First-principles data

Within r²SCAN, In3Mn2Ni (#123) (+1% biaxial strain parallel to (110)) is found to have an electronic DOS in a window of about ±0.2 eV centered on the Fermi energy of 0.516 states/eV per atom, a spin polarisation near the Fermi level of -37.93 % and a maximum site-projected spin moment of 3.576 μ_B.
Within r²SCAN, CuIr3Si4Zr2 (#115) (+1% biaxial strain parallel to (001)) is found to have an electronic DOS in a window of about ±0.2 eV centered on the Fermi energy of 0.397 states/eV per atom, an E(ε) − E(0) of 0.917 meV per atom and a mean biaxial stress (tension positive) of 1.020 GPa.